Computed values

- ScIrGa5 (P4/mmm): PET-OMat-S (machine-learned potential) arithmetic mean of the Voigt and Reuss shear moduli 40.48 GPa, Hill-averaged Young's modulus 106.1 GPa, elastic stiffness coefficient c11 155.2 GPa, elastic stiffness coefficient c12 48.16 GPa, elastic stiffness coefficient c13 70.00 GPa, elastic stiffness coefficient c33 152.4 GPa
- NaLi2As (R3m): DFT (PBEsol) arithmetic mean of the Voigt and Reuss shear moduli 16.99 GPa, Hill-averaged Young's modulus 40.84 GPa, elastic stiffness coefficient c11 77.28 GPa, elastic stiffness coefficient c12 14.59 GPa, elastic stiffness coefficient c13 2.19 GPa
- K2Te5 (C2/m): DFT (PBEsol) arithmetic mean of the Voigt and Reuss shear moduli 8.46 GPa, Hill-averaged Young's modulus 22.27 GPa, ν_VRH 0.317, v_L (polycrystal) 2.582 km/s, polycrystalline transverse sound velocity 1.337 km/s, θ_D^el 135.0 K
- La2AuAl7 (P-4m2): MACE-MPA-0 (machine-learned potential) arithmetic mean of the Voigt and Reuss shear moduli 34.01 GPa, Hill-averaged Young's modulus 89.70 GPa, elastic stiffness coefficient c11 126.2 GPa, elastic stiffness coefficient c12 44.46 GPa, elastic stiffness coefficient c13 67.66 GPa, elastic stiffness coefficient c33 137.7 GPa
- Y3RhAl3Sn2 (P-62m): MACE-MPA-0 (machine-learned potential) arithmetic mean of the Voigt and Reuss shear moduli 49.62 GPa, Hill-averaged Young's modulus 123.2 GPa, elastic stiffness coefficient c11 123.7 GPa, elastic stiffness coefficient c12 49.81 GPa, elastic stiffness coefficient c13 52.40 GPa, elastic stiffness coefficient c33 166.8 GPa
- SiSbSe3 (R-3): MACE-MPA-0+D3(BJ) (machine-learned potential) arithmetic mean of the Voigt and Reuss shear moduli 10.54 GPa, Hill-averaged Young's modulus 27.25 GPa, elastic stiffness coefficient c11 56.32 GPa, elastic stiffness coefficient c12 20.65 GPa, elastic stiffness coefficient c13 6.89 GPa, elastic stiffness coefficient c33 30.07 GPa
- RhAsSe (P213): DFT (r2SCAN) arithmetic mean of the Voigt and Reuss shear moduli 92.10 GPa, Hill-averaged Young's modulus 227.5 GPa, elastic stiffness coefficient c11 305.0 GPa, elastic stiffness coefficient c12 62.30 GPa, elastic stiffness coefficient c44 76.49 GPa
- Fe2Pt2Al (C2/m): EAM (force field) arithmetic mean of the Voigt and Reuss shear moduli 49.77 GPa, Hill-averaged Young's modulus 137.0 GPa, ν_VRH 0.376, v_L (polycrystal) 4.362 km/s, polycrystalline transverse sound velocity 1.943 km/s, θ_D^el 275.3 K
- vanadium(II) selenide (P-6m2): PET-OMAD-S (machine-learned potential) arithmetic mean of the Voigt and Reuss shear moduli 93.57 GPa, Hill-averaged Young's modulus 231.5 GPa, elastic stiffness coefficient c11 232.0 GPa, elastic stiffness coefficient c12 88.49 GPa, elastic stiffness coefficient c13 91.81 GPa, elastic stiffness coefficient c33 328.9 GPa
- MoRh2Cu (Pmmm): PET-OMat-S (machine-learned potential) arithmetic mean of the Voigt and Reuss shear moduli 106.3 GPa, Hill-averaged Young's modulus 275.2 GPa, ν_VRH 0.295, v_L (polycrystal) 5.792 km/s, polycrystalline transverse sound velocity 3.124 km/s, θ_D^el 431.5 K
- MgGa2Se4 (R-3m): rVV10 arithmetic mean of the Voigt and Reuss shear moduli 17.60 GPa, Hill-averaged Young's modulus 45.46 GPa, elastic stiffness coefficient c11 78.25 GPa, elastic stiffness coefficient c12 33.11 GPa, elastic stiffness coefficient c13 14.90 GPa, elastic stiffness coefficient c33 55.43 GPa
- Sr2GaNbO6 (I4/m): DFT (PBEsol) (remark: doubtful: the cell is unstable against strain in DFT) arithmetic mean of the Voigt and Reuss shear moduli 60.77 GPa, Hill-averaged Young's modulus 163.0 GPa, elastic stiffness coefficient c11 288.2 GPa, elastic stiffness coefficient c12 88.35 GPa, elastic stiffness coefficient c13 125.3 GPa, elastic stiffness coefficient c33 290.9 GPa
- Cu3PtNi2 (P3m1): PET-OMat-S (machine-learned potential) arithmetic mean of the Voigt and Reuss shear moduli 70.11 GPa, Hill-averaged Young's modulus 185.7 GPa, elastic stiffness coefficient c11 304.3 GPa, elastic stiffness coefficient c12 122.8 GPa, elastic stiffness coefficient c13 111.9 GPa, elastic stiffness coefficient c33 285.8 GPa
- Mg2ZrTiN4 (P2/m): PET-MAD-S 1.6 (machine-learned potential) arithmetic mean of the Voigt and Reuss shear moduli 145.6 GPa, Hill-averaged Young's modulus 346.6 GPa, ν_VRH 0.191, v_L (polycrystal) 8.973 km/s, polycrystalline transverse sound velocity 5.548 km/s, θ_D^el 826.8 K
- Na3YP2O8 (C2/m): SevenNet-0+D3(BJ) (machine-learned potential) arithmetic mean of the Voigt and Reuss shear moduli 35.52 GPa, Hill-averaged Young's modulus 90.12 GPa, ν_VRH 0.269, v_L (polycrystal) 5.808 km/s, polycrystalline transverse sound velocity 3.267 km/s, θ_D^el 467.6 K
- InGa5B2Sb8 (R3m): MACE-MPA-0 (machine-learned potential) arithmetic mean of the Voigt and Reuss shear moduli 23.03 GPa, Hill-averaged Young's modulus 60.21 GPa, elastic stiffness coefficient c11 83.01 GPa, elastic stiffness coefficient c12 35.37 GPa, elastic stiffness coefficient c13 31.63 GPa, elastic stiffness coefficient c33 107.0 GPa
- LiHfPtGa (F-43m): MACE-MPA-0 (machine-learned potential) arithmetic mean of the Voigt and Reuss shear moduli 62.20 GPa, Hill-averaged Young's modulus 165.9 GPa, elastic stiffness coefficient c11 203.0 GPa, elastic stiffness coefficient c12 148.1 GPa, elastic stiffness coefficient c44 106.5 GPa, ν_VRH 0.334
- BaZn3Al4 (P4/mmm): PET-MAD-S 1.6 (machine-learned potential) arithmetic mean of the Voigt and Reuss shear moduli 38.69 GPa, Hill-averaged Young's modulus 95.80 GPa, elastic stiffness coefficient c11 103.9 GPa, elastic stiffness coefficient c12 31.76 GPa, elastic stiffness coefficient c13 42.15 GPa, elastic stiffness coefficient c33 110.3 GPa
- AgI (Fm-3m): PET-OMAD-S (machine-learned potential) arithmetic mean of the Voigt and Reuss shear moduli 12.38 GPa, Hill-averaged Young's modulus 33.86 GPa, elastic stiffness coefficient c11 69.24 GPa, elastic stiffness coefficient c12 29.20 GPa, elastic stiffness coefficient c44 8.88 GPa, maximum zone-centre vibrational frequency of the computational cell 108.9 cm^-1 [lab value: AgI (β, P63mc): shear modulus = 4.4 GPa, Young's modulus = 12 GPa]
- Pb3CdTe4 (C2/m): GFN1-xTB (tight binding) arithmetic mean of the Voigt and Reuss shear moduli 27.99 GPa, Hill-averaged Young's modulus 74.46 GPa, ν_VRH 0.330, v_L (polycrystal) 3.570 km/s, polycrystalline transverse sound velocity 1.799 km/s, θ_D^el 193.6 K
- Ta3NbAs4 (C2): PET-OMAD-S (machine-learned potential) arithmetic mean of the Voigt and Reuss shear moduli 86.83 GPa, Hill-averaged Young's modulus 223.1 GPa, maximum zone-centre vibrational frequency of the computational cell 288.7 cm^-1, mixing energy relative to NbAs and TaAs in the I41md structure -1.793 meV per atom, ν_VRH 0.284, v_L (polycrystal) 5.040 km/s
- Ge9Sn5 (R3m): PET-OMAD-S (machine-learned potential) arithmetic mean of the Voigt and Reuss shear moduli 25.31 GPa, Hill-averaged Young's modulus 65.34 GPa, elastic stiffness coefficient c11 89.86 GPa, elastic stiffness coefficient c12 33.68 GPa, elastic stiffness coefficient c13 31.28 GPa, elastic stiffness coefficient c33 96.01 GPa
- ScInS2 (R3m): PET-OMat-S (machine-learned potential) arithmetic mean of the Voigt and Reuss shear moduli 24.94 GPa, Hill-averaged Young's modulus 63.68 GPa, elastic stiffness coefficient c11 84.35 GPa, elastic stiffness coefficient c12 26.20 GPa, elastic stiffness coefficient c13 26.11 GPa, elastic stiffness coefficient c33 103.7 GPa
- Be2SiCN4 (I212121): PET-MAD-S 1.6 (machine-learned potential) arithmetic mean of the Voigt and Reuss shear moduli 192.2 GPa, Hill-averaged Young's modulus 462.1 GPa, maximum zone-centre vibrational frequency of the computational cell 1058 cm^-1, ν_VRH 0.202, v_L (polycrystal) 12.74 km/s, polycrystalline transverse sound velocity 7.783 km/s